First-principles data

When Au2S [Pn-3m, #224] is calculated with HSEsol, the theoretical Eg (direct) is 2.70 eV and the theoretical density is 9.80 g/cc. Experiment gives it a density of 11 g/cm³ (cubic, 298 K).
When PtMgLiSb [F-43m, #216] is calculated with DFT (PBE), the enthalpy of formation is -0.45 eV per atom.